Formula; System; Functional; Ground-state partial charge on nitrogen from Bader analysis [e]; Change in N Bader charge relative to the perfect crystal [e]
2H-aluminum nitride; rhenium substitutional on aluminum (Re_{Al}), charge 0, atom: N with 3 Al at 1.87 to 1.88 Å and 1 Re at 2.01 Å, 2.0 Å from the defect; r2SCAN; -2.09; 0.31